First-principles data

[DFT-PBE] trigonal HfS6Zr2(11-20) surface in P-3m1, 7.0-Å-thick slab (remark: doubtful: it includes the strain energy of another functional's geometry): specific surface energy = 0.17 J m-2
[DFT-PBEsol] fcc Cu(111) surface, 16.5-Å-thick slab: specific surface energy = 1.58 J m-2; vs measured: Cu (Fm-3m): mean surface energy 1.67 J/m²